DFT results

compound; case; functional; remark; result
bare (110) surface of RuO₂; ordered monolayer of the sulfonic acid C12H26O3S (R-SO3H → RSO3* + H*, R = dodecyl, H* on a surface anion), 5.1 molecules/nm², 2 per cell; r²SCAN+rVV10 on rev-vdW-DF2 geometries; "this kind of calculation missed its lab check; r2SCAN+rVV10's magnetism here may be an artefact; such changes were mostly too negative; not every molecule is bonded to the surface; protons moved, so the layer isn't quite the equation's product; without spin, though the layer may be magnetic"; work function change upon coating -0.88 eV
Zn replacing Si near the interface of an amorphous SiO₂ layer on amorphous InGaZnO₄; layer: amorphous SiO₂, distance from interface 2: 0.5 Å, bonded atoms: 4 O; r2SCAN; "one site in one model; shallow levels aren't counted; includes a wider rearrangement of the stack"; "stable charge state at the VBM of amorphous InGaZnO₄ 0.00 e; q(EF = E_CBM), a-InGaZnO₄ -2 e"
GaMe3 adsorbed on bare 4H-SiC(11-20); coverage 0.93 per nm², reacted: split into GaC2H6 (on C) and CH3 (on Si), 1 Ga-C bond opened; RPBE-D3//r²SCAN+rVV10; "the same calculation in r2SCAN+rVV10 missed its lab check; other products may be lower"; adsorption energy of the reacted state relative to the gas-phase molecule (negative if exothermic) -2.99 eV
bare NiSi(010), in the setting Pnma, whose b is the shortest axis; "C atom (bonded to H, 2 C and Hf; one of 5 alike) of intact adsorbed HfCp(NMe2)3, coverage 0.44 per nm²"; r²SCAN ΔSCF on r²SCAN+rVV10 geometries; "not checked against measurements; the thin slab distorts; the surface is metastable, as it has a lower form"; initial-state part of the C 1s shift (relative to C bonded to H, 2 C and Hf in gaseous HfCp(NMe2)3, after adding the adsorbate-free surface's work function) 1.65 eV
cleavage reaction N₂H₄(a) → 2 NH₂(a) on the NH-covered Rh(211) facet (9.4 NH per square nanometre); slab cell with a surface area of 1.07 nm²; harmonic transition-state theory on RPBE//rev-vdW-DF2; "the barrier may be too high, as the path starts above the reactants' lowest state; the layer rearranges into a higher form than its reference, and a lower one may exist"; "log₁₀ of the forward rate constant kf (s⁻¹) at 200 °C 1.4; log₁₀ of the forward rate constant kf (s⁻¹) at 300 °C 3.3; log₁₀ of the forward rate constant kf (s⁻¹) at 400 °C 4.7; log₁₀(k_−1/s⁻¹), reverse step, per site with θ = 1 for each reacting adsorbate, T = 300 °C -4.4"
the aqueous conversion of [Au(C10H13N2O8)(OH)]⁻ (distorted square pyramidal, singlet, ligand bound by 2 amine N and 2 carboxyl O, protonated at carboxyl O) to [Au(C10H13N2O8)(OH)]⁻ (square planar, singlet, ligand bound by 2 amine N and 1 carboxyl O, protonated at carboxyl O); ligand, in any protonation state: ethylenediaminetetraacetate; r²SCAN-D4/SMD//B3LYP-D4 with no outer waters; not checked against measurements; standard free energy change ΔG° at 25 °C 6.5 kJ/mol
Pt(111) (clean surface); O atom (bonded to C, and to Pt of the surface) of intact adsorbed acetic acid, θ = 0.94 nm⁻²; r²SCAN+rVV10; -; "O–C bond length 1.24 angstrom; distance from adsorbate O to the bonded surface Pt atom 2.16 angstrom; vertical position with respect to the top non-H surface atom prior to adsorption 2.2 angstrom"
MgF₂(110); ligand transfer F* + Ga(NMe2)3 → NMe2* + GaF(NMe2)2, which hands NMe2 to a top Mg atom (originally bonded to 5 F), 1.58 nm² slab cell; r²SCAN+rVV10; -; "interatomic N-Mg distance in the activated complex (bond made by the reaction) 2.08 angstrom; interatomic Ga-F distance in the activated complex (bond made by the reaction) 1.92 angstrom; gallium-nitrogen distance in the transition-state geometry, for the bond that breaks 3.06 angstrom; ω_imag at the TS, lower bound on its absolute value 60 cm-1"